Computed values

WC predicts that cubic Cu3Li [Pm-3m] has a calculated band gap of 0.00 eV.
M05-2X predicts that monoclinic AgInMgTe3 [Cm] has a calculated band gap of 3.66 eV.
r²SCAN predicts that orthorhombic Cs4Pd2SeTe3 [Cmc21] (Cm order with 50% unlike pairs) has a calculated band gap of 1.25 eV.
r²SCAN gives monoclinic HfK2Li2S4 [C2/m] (on the lattice of K2Li2HfSe4) a calculated band gap of 2.06 eV.
MS2 predicts that cubic GeHfIrMn [F-43m] (on the lattice of TiMnIrGe) has a calculated band gap of 1.06 eV.
TPSS gives cubic KN2Nb [Fd-3m] (on the lattice of KVN2) a calculated band gap of 2.34 eV.
M06-2X predicts that trigonal Al2InN4Y [P3m1] (+3% biaxial strain in the (0001) plane, other dimensions held) has a calculated band gap of 4.89 eV.
HSE gives rhombohedral GaLa4Zn2 [R-3m] a calculated band gap of 0.00 eV.
GGA-PBEsol gives trigonal Hg2SeTe3Zn2 [P3m1] (on the lattice of Cd2Hg2SeTe3) a calculated band gap of 0.00 eV.
v2-sregTM gives Nb2Si [I4/mcm] a calculated band gap of 0.00 eV.
HSE predicts that monoclinic CoNi2Pt2Rh [Cm] has a calculated band gap of 0.00 eV.
HSE gives cubic FeInRuV [F-43m] (remark: doubtful) a calculated band gap of 0.87 eV.